oxygen vacancy (V_O) close to the interface of SnO(001) with amorphous Al2O3, 2.6 Å into the amorphous Al2O3 from interface 2, at a site bonded to 3 Al; HISS (remark: one site in one model; one charge is only metastable; a lower structure may be missing; the same calculation in HSE06 missed its lab check); defect transition level (+2/+1) above E_V of SnO 0.63 eV